| Crystal | Space group | System | Functional | Remark | Result |
|---|---|---|---|---|---|
| BaPtZn2 | R-3m | - | r2SCAN | - | density 8.072 g/cm³; mean distance to the nearest neighbour 2.758 Å; lattice constant a 4.402 Å; lattice constant c 17.04 Å; mean distance from the Pt site to its 6 nearest neighbours 2.581 Å |
| Ga₄PAsSb₂ | Amm2 | - | r2SCAN | - | volume 25 Å³/atom |
| Ga₂AsBi | R3m | same cell size and shape as Ga₂AsSb | LDA | - | calculated band gap 0.0 eV |
| KHS | P2₁/m | - | AM05 | without LO-TO splitting | highest zone-center phonon frequency 2578 cm-1 |
| Nb4Rh4Sn3Sb | P-43m | +0.5% biaxial strain in the (111) plane | optB88-vdW | - | density of states within about 0.4 eV of the Fermi level 0.915 states/eV per atom |
| TlCdAsCl6 | P312 | - | PBEsol | - | bulk modulus 19 GPa |
| AgAu₃Br₃I | Cm | - | HSE06 | - | calculated band gap 3.7 eV |
| Ru₇Ir | Fmm2 | - | MACE-MPA-0 (machine-learned potential) | without LO-TO splitting | highest zone-center phonon frequency 217 cm-1 |
| HfZrTa₂Ge₂ | I4mm | ε = +1% along [110], all other strain components zero | r2SCAN | - | density of states within about 0.2 eV of the Fermi level 0.404 states/eV per atom; energy relative to the unstrained cell 2.042 meV/atom; uniaxial stress, positive in tension 3.404 GPa |
| KNaS | P6₃/mmc | - | LDA | doubtful: it relaxed to a cell whose proportions differ from the given one's by over 8%; without LO-TO splitting | highest zone-center phonon frequency 257 cm-1 |
| GeTe2 | P-3m1 | - | HSE06 | - | density of states within about 0.2 eV of the Fermi level 0.475 states/eV per atom; mean Fermi velocity 11.62 10⁵ m/s |
| Zr2ZnC | R-3m | - | LDA | - | formation energy -0.6 eV/atom |
| InMgF₃ | Pm3̄m | - | vdW-DF-cx | - | mean electron effective mass 0.40 m_e |
| CsKH₂S₂ | Pm | - | r2SCAN+SOC | - | mean electron effective mass 0.41 m_e |
| RhAuCuZn | Pmmm | - | LDA | doubtful: it relaxed to a cell whose proportions differ from the given one's by over 8% | density of states within about 0.2 eV of the Fermi level 0.404 states/eV per atom; mean Fermi velocity 4.524 10⁵ m/s |
| ZnHg3SSeTe2 | Cm | - | HSE06 | - | hole mass (harmonic mean over directions) 0.105 m_e; energy of mixing from Hg4SSeTe2 and Zn4SSeTe2 in the I-42m structure 0.368 meV/atom |